First-principles data

| Formula | Space group | System | Theory | Remark | Ballistic conductance per unit width for a Fermi level shift of -0.2 eV [G₀/nm] | Ballistic conductance per unit width for a Fermi level shift of -0.1 eV [G₀/nm] | Ballistic conductance per unit width for a Fermi level shift of +0.1 eV [G₀/nm] | Ballistic conductance per unit width for a Fermi level shift of +0.2 eV [G₀/nm] |
|---|---|---|---|---|---|---|---|---|
| Ir | Fm-3m | freestanding 0.67 nm (111) film, 3-atomic-layer slab, ordered N adsorption on the top side at a coverage of 7.8 × 10¹⁴ atoms/cm², conduction along [1-21] at 300 K | RPBE on rescaled r2SCAN geometries | not checked against measurements | 12.4 | 12.1 | 11.0 | 10.6 |